PBE+D3(BJ) run on Ga2Al4P3Sb3 [Pm] finished: enthalpy of formation = -0.22 eV per atom